Computed values

Crystal  Symmetry  System  Method  Result
rhombohedral Cr₂MnO₆Sn  No. 146  at 600 K  r2SCAN+U  intragranular κ_lat along the a axis (grain size 100 nm) 4.5 W/m·K; grain-interior phonon thermal conductivity parallel to b at 100 nm grain size 4.5 W/m·K; κ_L ∥ c (within one 100 nm grain) 4.3 W/m·K
tetragonal CdGe₂MgP₄  No. 82  holes  r2SCAN with spin–orbit coupling  highest power factor normalised by the relaxation time at 300 K with a Seebeck coefficient of magnitude no less than 100 microvolts per K 14 ×10¹⁰ W/(m K² s)